Relaxed structures from a DFT study of Mg on Si's site next to interstitial F in SiC (P63mc); 4H polytype

They can include metastable forms, forms that only their symmetry keeps from distorting, and reference structures, such as a clean host or a free molecule. Many lattices were held, and may come from another functional. Learned potentials proposed many of the starting structures, and made any amorphous part.

A supercell with the defect (48 C, 1 F, 1 Mg and 47 Si atoms, charge -1), relaxed in r2SCAN:
97
Lattice="9.2337 5.3311 0 -9.2337 5.3311 0 0 5.3311 10.0772" pbc="T T T"
Si -6.156 5.335 0
Si 0.01 5.335 0
F 6.123 4.949 0.926
C -1.532 2.67 1.879
C 1.547 2.671 1.881
C -6.153 5.337 1.893
C -3.073 5.342 1.886
C 0.007 5.337 1.894
C 3.095 5.333 1.887
C -4.606 8.02 1.89
C -1.542 8.02 1.888
C 1.541 8.002 1.881
C 4.619 8 1.879
C -0.006 10.665 1.885
C 6.159 5.326 2.305
Si 0.009 1.778 2.508
Si 1.547 4.447 2.51
Si -4.611 4.451 2.511
Si -1.534 4.451 2.512
Si -6.146 7.115 2.509
Si -3.073 7.121 2.522
Si 0.001 7.115 2.509
Si 3.079 7.108 2.509
Si 1.541 9.777 2.509
Si 4.555 4.42 2.649
Si 6.161 7.172 2.56
Si -1.467 9.752 2.64
C -1.535 4.444 4.409
C 1.549 4.438 4.403
C -6.149 7.107 4.406
C -3.072 7.115 4.422
C 0.004 7.107 4.405
C 3.072 7.101 4.401
C 6.161 7.118 4.44
C 1.54 9.768 4.402
C 4.624 9.775 4.409
C 0.017 12.433 4.4
C -4.644 9.768 4.497
C -1.503 9.77 4.492
Si 0.013 5.327 5.018
Si -7.685 7.996 5.036
Si 1.539 7.996 5.036
Si 4.602 7.995 5.025
Si 7.72 7.995 5.025
Si 3.074 10.657 5.017
Si -3.073 5.334 5.06
Si 3.062 5.337 5.069
Si -4.619 7.995 5.054
Si -1.527 7.996 5.052
Si -3.074 10.665 5.077
Si 0.025 10.669 5.067
C 0.032 5.325 6.886
C -4.616 8.024 6.91
C -1.53 8.025 6.909
C 1.537 7.998 6.924
C 4.586 7.979 6.88
C -6.162 10.672 6.941
C -3.073 10.674 6.949
C 0.015 10.672 6.939
C 3.054 10.655 6.886
C -1.499 13.311 6.88
C 1.55 13.33 6.925
C 6.16 10.663 6.958
Si -1.446 6.271 7.524
Si 6.159 8.777 7.491
Si 3.08 8.891 7.547
Si 4.531 11.601 7.523
Si 0.006 14.222 7.546
Si 1.544 6.226 7.573
Si -6.157 8.899 7.57
Si -3.074 8.888 7.562
Si 0.01 8.901 7.569
Si -4.623 11.554 7.575
Si -1.525 11.555 7.575
Si 1.541 11.558 7.573
C -1.318 6.352 9.334
C 6.161 8.585 9.267
Mg 6.162 10.663 9.273
C 4.403 11.682 9.332
C -3.073 8.887 9.449
C 3.089 8.893 9.439
C -0.003 14.225 9.44
C 1.571 6.228 9.463
C -6.174 8.92 9.459
C 0.029 8.921 9.459
C -4.635 11.52 9.466
C -1.513 11.522 9.466
C 1.515 11.558 9.464
Si 0.004 5.355 10.048
Si -4.635 7.996 10.041
Si -1.51 7.998 10.042
Si 3.084 10.685 10.048
Si -4.593 13.316 10.035
Si -1.553 13.317 10.034
Si 1.552 8.004 10.061
Si -3.073 10.664 10.065
Si 1.538 13.335 10.062

A supercell with the defect (48 C, 1 F, 1 Mg and 47 Si atoms, charge -1), relaxed in HSE06:
97
Lattice="9.2337 5.3311 0 -9.2337 5.3311 0 0 5.3311 10.0772" pbc="T T T"
Si -6.156 5.335 0
Si 0.01 5.335 0
F 6.124 4.963 0.935
C -1.532 2.669 1.879
C 1.547 2.671 1.881
C -6.153 5.337 1.894
C -3.073 5.341 1.887
C 0.007 5.337 1.895
C 3.095 5.333 1.888
C -4.606 8.02 1.89
C -1.541 8.019 1.888
C 1.541 8.002 1.882
C 4.619 7.999 1.879
C -0.006 10.664 1.885
C 6.159 5.322 2.298
Si 0.01 1.777 2.508
Si 1.547 4.446 2.51
Si -4.611 4.45 2.511
Si -1.534 4.45 2.511
Si -6.146 7.114 2.509
Si -3.073 7.12 2.521
Si 0.001 7.115 2.509
Si 3.079 7.108 2.509
Si 1.541 9.777 2.509
Si 6.161 7.171 2.564
Si -1.466 9.751 2.643
Si 4.554 4.419 2.652
C -1.535 4.443 4.408
C 1.549 4.437 4.403
C -6.149 7.106 4.406
C -3.072 7.114 4.421
C 0.004 7.107 4.405
C 3.072 7.101 4.401
C 6.161 7.118 4.442
C 1.539 9.768 4.402
C 4.624 9.774 4.408
C 0.017 12.432 4.401
C -4.644 9.768 4.499
C -1.503 9.77 4.494
Si 0.014 5.326 5.016
Si -7.685 7.996 5.036
Si 1.539 7.996 5.036
Si 4.601 7.995 5.025
Si 7.721 7.995 5.025
Si 3.074 10.657 5.016
Si -3.073 5.333 5.058
Si 3.062 5.337 5.07
Si -4.619 7.994 5.054
Si -1.527 7.996 5.052
Si -3.073 10.665 5.077
Si 0.026 10.669 5.068
C 0.033 5.324 6.885
C -4.616 8.024 6.909
C -1.53 8.025 6.908
C 1.536 7.998 6.924
C 4.585 7.98 6.88
C -6.162 10.672 6.942
C 0.015 10.673 6.941
C 3.053 10.654 6.884
C -1.498 13.312 6.88
C 1.55 13.33 6.925
C -3.073 10.674 6.95
C 6.16 10.663 6.954
Si -1.447 6.269 7.52
Si 6.16 8.778 7.489
Si 3.079 8.891 7.547
Si 4.532 11.6 7.52
Si 0.007 14.222 7.547
Si 1.544 6.227 7.573
Si -6.157 8.899 7.57
Si -3.074 8.888 7.562
Si 0.009 8.9 7.57
Si -4.623 11.555 7.575
Si -1.525 11.556 7.575
Si 1.542 11.558 7.573
C -1.315 6.353 9.331
C 6.161 8.584 9.267
Mg 6.161 10.663 9.275
C 4.4 11.684 9.329
C -3.073 8.887 9.45
C 3.088 8.893 9.44
C -0.002 14.225 9.44
C 1.571 6.228 9.464
C -6.174 8.921 9.46
C 0.029 8.922 9.46
C -4.635 11.521 9.467
C -1.513 11.522 9.466
C 1.514 11.558 9.465
Si 0.006 5.355 10.047
Si -4.637 7.998 10.04
Si -1.509 8 10.041
Si 3.082 10.685 10.048
Si -4.594 13.315 10.036
Si -1.552 13.316 10.034
Si 1.551 8.005 10.061
Si -3.073 10.664 10.064
Si 1.538 13.335 10.062

A supercell with the defect (48 C, 1 F, 1 Mg and 47 Si atoms, charge -1), relaxed in PBEsol:
97
Lattice="9.2337 5.3311 0 -9.2337 5.3311 0 0 5.3311 10.0772" pbc="T T T"
Si -6.157 5.335 0.001
Si 0.011 5.335 0.001
F 6.119 4.882 0.935
C -1.53 2.673 1.877
C 1.547 2.672 1.881
C -6.153 5.338 1.895
C -3.073 5.344 1.886
C 0.007 5.338 1.896
C 3.094 5.333 1.887
C -4.607 8.021 1.89
C -1.541 8.022 1.888
C 1.54 8.003 1.881
C 4.617 8.004 1.877
C -0.005 10.665 1.884
C 6.159 5.322 2.299
Si 0.01 1.779 2.507
Si 1.547 4.447 2.511
Si -4.611 4.453 2.51
Si -1.534 4.453 2.511
Si -6.146 7.116 2.51
Si -3.073 7.122 2.522
Si 0.001 7.117 2.51
Si 3.078 7.109 2.508
Si 6.161 7.172 2.548
Si 1.541 9.778 2.51
Si -1.462 9.753 2.645
Si 4.55 4.42 2.655
C -1.536 4.444 4.407
C 1.55 4.437 4.403
C -6.148 7.106 4.406
C -3.072 7.116 4.421
C 0.004 7.107 4.405
C 3.071 7.101 4.399
C 6.162 7.114 4.432
C 1.539 9.768 4.402
C 4.626 9.775 4.407
C 0.019 12.432 4.398
C -4.646 9.769 4.504
C -1.501 9.771 4.497
Si 0.013 5.326 5.016
Si -7.684 7.996 5.037
Si 1.538 7.996 5.036
Si 4.601 7.994 5.019
Si 7.721 7.994 5.019
Si 3.074 10.657 5.015
Si -3.073 5.335 5.058
Si 3.06 5.339 5.073
Si -4.619 7.994 5.054
Si -1.527 7.995 5.053
Si -3.073 10.665 5.074
Si 0.028 10.67 5.07
C 0.033 5.324 6.885
C -4.615 8.025 6.911
C -1.531 8.027 6.91
C 1.536 7.999 6.925
C 4.584 7.981 6.875
C -6.163 10.674 6.944
C -3.073 10.677 6.95
C 0.015 10.675 6.943
C 3.054 10.654 6.885
C -1.497 13.313 6.876
C 1.551 13.33 6.926
C 6.16 10.665 6.955
Si -1.449 6.269 7.519
Si 6.159 8.781 7.48
Si 3.079 8.891 7.546
Si 4.534 11.6 7.519
Si 0.006 14.223 7.546
Si 1.542 6.228 7.575
Si -6.157 8.9 7.571
Si -3.074 8.891 7.562
Si 0.009 8.902 7.571
Si -4.622 11.558 7.576
Si -1.526 11.559 7.576
Si 1.544 11.559 7.576
C -1.319 6.353 9.337
C 6.161 8.579 9.261
Mg 6.162 10.664 9.281
C 4.403 11.683 9.335
C 3.088 8.892 9.44
C -0.002 14.225 9.44
C 1.569 6.228 9.465
C -6.174 8.921 9.46
C -3.073 8.89 9.451
C 0.029 8.922 9.46
C -4.636 11.521 9.468
C -1.512 11.523 9.467
C 1.516 11.558 9.467
Si -4.635 8.002 10.042
Si -1.51 8.004 10.043
Si -4.597 13.315 10.037
Si -1.549 13.316 10.036
Si 0.006 5.352 10.05
Si 1.55 8.004 10.062
Si -3.072 10.667 10.065
Si 3.082 10.682 10.051
Si 1.54 13.335 10.062

A supercell with the defect (48 C, 1 F, 1 Mg and 47 Si atoms, charge -1), relaxed in RPBE:
97
Lattice="9.2337 5.3311 0 -9.2337 5.3311 0 0 5.3311 10.0772" pbc="T T T"
Si -6.157 5.335 0.002
Si 0.011 5.335 0.002
F 6.118 4.907 0.932
C -1.531 2.672 1.877
C 1.547 2.671 1.881
C -6.154 5.338 1.895
C -3.073 5.343 1.886
C 0.008 5.338 1.896
C 3.095 5.333 1.886
C -4.607 8.021 1.89
C -1.541 8.021 1.888
C 1.541 8.002 1.881
C 4.618 8.002 1.877
C -0.006 10.665 1.884
C 6.159 5.328 2.314
Si 0.01 1.778 2.507
Si 1.548 4.447 2.51
Si -4.611 4.452 2.51
Si -1.534 4.452 2.511
Si -6.146 7.115 2.51
Si -3.073 7.121 2.521
Si 0.001 7.116 2.51
Si 3.079 7.108 2.508
Si 1.541 9.777 2.51
Si 6.161 7.176 2.556
Si -1.462 9.752 2.645
Si 4.551 4.42 2.655
C -1.536 4.444 4.407
C 1.55 4.437 4.403
C -6.149 7.106 4.406
C -3.072 7.115 4.42
C 0.004 7.107 4.405
C 3.071 7.101 4.399
C 6.161 7.117 4.438
C 1.539 9.768 4.401
C 4.625 9.775 4.407
C 0.018 12.432 4.398
C -4.646 9.769 4.504
C -1.501 9.771 4.498
Si 0.013 5.326 5.015
Si -7.684 7.996 5.037
Si 1.538 7.996 5.036
Si 4.6 7.995 5.02
Si 7.722 7.995 5.02
Si 3.074 10.656 5.014
Si -3.073 5.334 5.057
Si 3.06 5.338 5.073
Si -4.619 7.993 5.054
Si -1.527 7.995 5.052
Si -3.073 10.665 5.076
Si 0.028 10.67 5.07
C 0.033 5.324 6.884
C -4.614 8.026 6.91
C -1.531 8.027 6.909
C 1.535 7.999 6.925
C 4.582 7.98 6.876
C -6.162 10.673 6.944
C 0.015 10.674 6.943
C 3.053 10.653 6.884
C -1.496 13.312 6.877
C 1.551 13.33 6.926
C -3.073 10.677 6.951
C 6.16 10.664 6.953
Si -1.446 6.27 7.518
Si 6.159 8.779 7.48
Si 3.079 8.891 7.547
Si 4.531 11.601 7.517
Si 0.007 14.223 7.547
Si 1.542 6.227 7.575
Si -6.156 8.9 7.572
Si -3.074 8.89 7.563
Si 0.009 8.901 7.571
Si -4.622 11.558 7.577
Si -1.526 11.558 7.577
Si 1.544 11.558 7.576
C -1.317 6.353 9.335
C 6.161 8.578 9.261
Mg 6.162 10.664 9.268
C 4.402 11.684 9.332
C 3.089 8.892 9.44
C -0.002 14.225 9.44
C 1.57 6.228 9.465
C -6.174 8.921 9.46
C -3.073 8.889 9.451
C 0.029 8.922 9.46
C -4.636 11.52 9.468
C -1.512 11.522 9.468
C 1.516 11.558 9.466
Si 0.006 5.352 10.049
Si -4.635 8 10.041
Si -1.51 8.002 10.042
Si 3.082 10.683 10.05
Si -4.596 13.314 10.037
Si -1.55 13.316 10.036
Si 1.551 8.004 10.061
Si -3.072 10.666 10.065
Si 1.539 13.335 10.062
